DFT results

Q: What does r2SCAN0 give for Mg7HgS2Te6 (Pm, monoclinic) (remark: doubtful: it includes the strain energy of another functional's geometry)?
A: The Mg4STe3–Hg4STe3 mixing energy (R3m endmembers as reference) is -11.18 meV per atom.

Task: estimate the r2SCAN result for MgHg7S2Te6 (Pm, monoclinic) (remark: doubtful: the cell and its end members may not have kept one structure).
Answer: Mg4STe3–Hg4STe3 mixing energy (R3m endmembers as reference) -26.69 meV per atom